Calculated properties

According to ωB97X-D3(BJ), the TS of the protolysis AlH(CH$_{3}$)$_{2}$(g) + CH$_{3}$C(O)OH(g) → Al(CH$_{3}$C(O)O)(CH$_{3}$)$_{2}$(g) + H$_{2}$(g) (singlet path) has a H–H distance of the bond being formed of 1.02 Å and a Mayer bond order of the nascent H–H bond of 0.45.